First-principles data

According to GGA-PBEsol, the Nb2Sn3 (001) surface [Cmce] (7.1 Å slab) has a vacuum work function of 4.27 eV.
At the EAM (force field) level, Co3Pt3Ni [R3m] shows a B0 of 208 GPa.
At the LDA level, SrIrO4 [C2/c] shows an electronic DOS in a window of about ±0.4 eV centered on the Fermi energy of 0.747 states/eV per atom.
At the r²SCAN level, a neutral Fr vacancy in FrYO2 [P6_3/mmc] (supercell of 32 atoms) shows an average nearest-neighbor outward relaxation at the defect site of 0.088 Å and a largest displacement magnitude among host-lattice atoms of 0.091 Å.
At the r²SCAN level, a neutral C vacancy (next to 4 Nb and 2 Ta) in TaNb4VC3 [P1] (supercell of 36 atoms) shows an average nearest-neighbor outward relaxation at the defect site of 0.003 Å and a largest displacement magnitude among host-lattice atoms of 0.213 Å.
At the GGA-PBEsol level, a Zr atom occupying a Sc lattice site in Sc2InF7 [Cmmm] (1 out of 8) shows a computed largest spacing between adjacent energy levels near the Fermi level of 3.534 eV and a computed E_gap (HOMO-LUMO) of 0.000 eV.
According to r²SCAN, the (10-10) surface of Ni2CuIn2 [P-3m1] (3.6 Å film) (remark: doubtful) has an electronic DOS in a window of about ±0.2 eV centered on the Fermi energy of 0.840 states/eV per atom.
At the AM05 level, Ta3Si5C8 [P3m1] shows an electronic DOS in a window of about ±0.4 eV centered on the Fermi energy of 0.310 states/eV per atom.